Computed values

## Sn3Ge7C6 (R3m)
MACE-MPA-0 (machine-learned potential) results
formation energy: 0.55 eV atom⁻¹

## orthorhombic CuFeHf3 (#69)
DFT (r2SCAN) results
formation energy: -0.03 eV atom⁻¹